Calculated properties

Crystal  Space group  System  Method  Remark  Formation energy [eV per atom]
AsLa2N  P4/nmm, tetragonal  -  SevenNet-0 (machine-learned potential)  -  -1.43
Ba4Ni  Pm-3m, cubic  -  PBEsol  -  0.04
Pb4STe3  R-3m, rhombohedral  R3m-type order, 25% pairs of dissimilar atoms  PBEsol  -  -0.40
Ge2PdRuSi2  R-3m, rhombohedral  -  SCAN  doubtful: it includes the strain energy of another functional's geometry  -0.21
Sr2SnS3  C2/c  -  WC  -  -1.74
MgPbSe2  P4/mmm, tetragonal  -  HSE06  doubtful: it includes the strain energy of another functional's geometry  -0.87
La4Ru4AlGa  C2  -  r²SCAN  -  -0.44
Cr2F12K3Na  P-4m2, tetragonal  -  PBE+U  -  -2.93
Ag2Br6W  R-3, rhombohedral  -  SCAN+rVV10  doubtful: it includes the strain energy of another functional's geometry  -0.53
AlGaPt2Zr2  P-6m2, hexagonal  -  HSE06  doubtful: it includes the strain energy of another functional's geometry  -1.08
P3SbSi2Zn2  C2, monoclinic  -  HSE06  -  -0.26
CdGeTe  P3m1, trigonal  -  rVV10  -  0.00
CaInAsS  R3m  -  HSE06  -  -1.10
CaCs2O4Sn  P1, triclinic  -  SevenNet-l3i5 (machine-learned potential)  -  -1.78
O3PbZn  R32, rhombohedral  R32-type order, 57% pairs of dissimilar atoms  r²SCAN+rVV10  -  -1.27
Ag2Al2STe3  Pc, monoclinic  P1-type order, 42% pairs of dissimilar atoms  HSE06  -  -0.57